r²SCAN gives YRh2Ge2 [I4/mmm] an absorption of a small sphere in water (400 to 700 nm) of 19 μm²/μm³ and an absorption of a small sphere in water (700 to 1350 nm) of 5.5 μm²/μm³.

r²SCAN gives orthorhombic HfZrSi [No. 46] an absorption of a small sphere in water (400 to 700 nm) of 14 μm²/μm³ and an absorption of a small sphere in water (700 to 1350 nm) of 5.0 μm²/μm³.

r²SCAN predicts that Ni7AlP2 [I4/mmm] has an absorption of a small sphere in water (400 to 700 nm) of 20 μm²/μm³ and an absorption of a small sphere in water (700 to 1350 nm) of 4.1 μm²/μm³.

r²SCAN gives tetragonal UMn4Al8 [No. 139] an absorption of a small sphere in water (400 to 700 nm) of 15 μm²/μm³ and an absorption of a small sphere in water (700 to 1350 nm) of 5.2 μm²/μm³.